First-principles data

| formula | space group | system | theory | remark | result |
|---|---|---|---|---|---|
| tetragonal K5AuI4 (0 0 1) surface | I4/mmm | 17.3 Å thick film | GGA-PBEsol | - | ionization energy 5.35 eV |
| orthorhombic Ca2CdSb2 (1 0 0) surface | Pnma | 10.7 Å thick film | HSE03 | - | calculated band gap 1.16 eV |
| monoclinic WMo2Al8 | C2/m | Al-site Hg (next to 8 Al, 3 Mo and 1 W), substituted fraction x = 1/24 | WC | doubtful: it includes the strain energy of another functional's geometry | substitution energy 1.08 eV |
| FrZnBi | - | (11-20) film, about 9 Å thick | GGA-PBEsol | - | ionization energy 3.46 eV |
| Zn3Ga2Se6 | R3 | In substituting for Zn, 1 in 9 | r²SCAN+D3(BJ)-ATM | - | calculated widest gap near the Fermi level 1.537 eV; calculated gap between filled and empty levels 0.000 eV |
| orthorhombic ScSe5 | Cmcm | atomically thin sheet, 2L | r²SCAN+D3(BJ) | doubtful | density of states within about 0.2 eV of the Fermi level 0.306 states/eV per atom |
| monoclinic RhTeBr | C2/m | atomically thin sheet, 1-layer slab | r²SCAN+D3(BJ)-ATM | - | electron effective mass 0.38 electron masses |
| orthorhombic ordered Sn0.5Ge0.5O2 | Cmmm | O-site Se (next to 2 Ge and 1 Sn), substituted fraction x = 1/16 | LDA | doubtful | calculated widest gap near the Fermi level 0.355 eV |